{"compound": "Ge2 Pt2 Zn1", "space_group": "P-3m1, #164", "system": "at 8 GPa", "method": "rVV10", "density of states within about 0.2 eV of the Fermi energy [states/eV per atom]": 0.413}
{"compound": "Bi2 Ge2 S5", "system": "free-standing 2D crystal, on the lattice of Ge2Bi2Se5", "method": "TASK", "electron effective mass [mₑ]": 0.18}
{"compound": "Pb3 Se2 Te3 Zn2", "space_group": "R3m, #160", "method": "r2SCAN meta-GGA", "mass density [g/cm^3]": 7.138, "nearest-neighbor distance averaged over all atoms [Å]": 2.832, "length of lattice vector a [Å]": 4.298, "c-axis lattice parameter [Å]": 56.40, "mean bond length between the Zn site and its 6 nearest neighbours [Å]": 3.008}
{"compound": "NiAuAg3In", "space_group": "P-6m2", "method": "r2SCAN meta-GGA", "density of states within about 0.2 eV of the Fermi energy [states/eV per atom]": 0.400}
{"compound": "ordered PbS₀.₅Se₀.₅", "space_group": "P4/mmm, #123", "method": "AM05", "cell volume per atom [Å3/atom]": 27.4}
{"compound": "Mo3Au", "space_group": "Pm-3n", "method": "r2SCAN+rVV10", "E_f [eV per atom]": 0.17}
{"compound": "S2 Sc2 Se1", "space_group": "R3m, #160", "method": "rev-vdW-DF2", "harmonic mean of the directional hole effective masses [mₑ]": 0.872, "Voigt–Reuss–Hill shear modulus [GPa]": 23.72, "polycrystalline Young's modulus (Hill) [GPa]": 59.08, "single-crystal elastic constant C11 [GPa]": 114.1, "single-crystal elastic constant C12 [GPa]": 27.92}
{"compound": "C₄H₅BrN₂O", "space_group": "P-1, #2", "system": "at 2 GPa", "method": "HSE06+D3(BJ)", "remark": "doubtful", "electron effective mass [mₑ]": 2.93}